Computed values

| formula | space group | case | theory | result |
|---|---|---|---|---|
| Y2CoF8 | C2/m | (001) surface, ending in F (out of 3 F) over Co, from the bulk band edges | HSE06 | conduction band minimum below the vacuum level 4.3 eV |
| Zr2Sc6N | No. 15 | (010) surface plane, terminated by 4 Sc over Sc2Zr2N | r2SCAN | azimuthally averaged tensile surface stress 1.8 N/m |